Computed values

- SnO2Se2Cl8 (space group C2/c): r2SCAN+rVV10 rms displacement at 298 K (Sn, a) 0.146 Å, rms displacement at 298 K (Sn, b) 0.153 Å, rms displacement at 298 K (Sn, c) 0.149 Å, rms displacement at 298 K (O, a) 0.158 Å, rms displacement at 298 K (O, b) 0.185 Å, rms displacement at 298 K (O, c) 0.192 Å
- BiSbTe3 (space group P2/m), Mn on Sb's site, in the growth that favours it most: r2SCAN+rVV10 with HSE06 band edges (remark: further charges may be stable) formation energy with Fermi level in mid gap 0.12 eV
- RbK2Mn2F7 (space group I4/mmm): r2SCAN with spin–orbit coupling orbital moments (spins along c, Mn) 0.002 μB, orbital moments (spins along [1 −1 0], Mn) 0.002 μB
- TlPt2Se3 (space group P-3m1), missing selenium atom: DFT-HSE06 transition level above valence band (0/-1) 0.71 eV, transition level below conduction band (0/-1) 0.28 eV, transition level above valence band (-1/-2) 0.92 eV, transition level below conduction band (-1/-2) 0.07 eV